Simulation summary

Calculations on parallel bilayer MgCl2/PtSe2 with MgCl2 uppermost, stacked AbC CaB (sites lettered from the bottom, anions in capitals, strained to a common lattice) with r²SCAN+rVV10 (remark: not checked against measurements) yield a ΔE_stack vs. AbC AbC of 52.88 meV per unit cell, an interlayer spacing d (between the facing atomic planes) of 3.817 Å and an out-of-plane potential difference (top minus bottom, in vacuum) of 77.7 mV.
Calculations on SnSSe (Se/Sn/S, bottom to top) atop monolayer SnSe2, AbC CaB stacking (sites lettered from the bottom, anions in capitals, strained to a common lattice) with r²SCAN+rVV10 (remark: not checked against measurements) yield a ΔE_stack vs. AbC AbC of 79.71 meV per unit cell, an interlayer spacing d (between the facing atomic planes) of 3.868 Å and an out-of-plane potential difference (top minus bottom, in vacuum) of -294.1 mV.